Simulation summary

When an adlayer of chd on Ru/Si-terminated CsCl-type RuSi(110) (0.97 nm² cell, chd: 1,3-cyclohexadiene) is calculated with r²SCAN+rVV10//rev-vdW-DF2 (remark: not checked against measurements; a forced packing, past saturation), the average E_ads at 4.1 adsorbates/nm², negative for exothermic adsorption is -0.42 eV.

We ran RPBE ΔSCF on r²SCAN+rVV10 geometries on a Cl atom (bonded to Al and 2 Ru of the surface) of reacted SiH3Cl (split into SiH (on Ru), 2 × H (on Ru) and Cl (on Al and Ru)) on clean RuAl(110) (1.00 nm⁻² coverage) (remark: its lab check passed, but had no case like this; other products may be lower) and found that its Cl 2p3/2 BE (vs. EF, one-point calibration to experiment) is 198.92 eV.

When a lattice vacancy in diamond-cubic germanium (at the measured lattice, charge -3, spin 1/2, about C1 symmetry, nucleus: Ge with 4 Ge at 2.46 to 2.53 Å, 2.53 Å from the atom with the most spin) is calculated with DFT-HSE06 (remark: probably depends on the cell's size; sensitive to the k-mesh; rough, as it's sensitive to the k-mesh; the isotropic part lacks core polarization), the ⁷³Ge isotropic HF parameter a is -22.6 MHz and the uniaxial part (A∥ − A_iso)/2 of the Ge-73 hyperfine tensor is -3.27 MHz.

We ran HSE06 on r²SCAN+rVV10 geometries on wurtzite AlN with Lu on 16.7% of the cation sites ((0001) film at -1% biaxial strain, one quasi-random Al40Lu8N48 cell) (remark: this method missed its lab check) and found that its computed band gap (counting any defect levels) is 4.98 eV.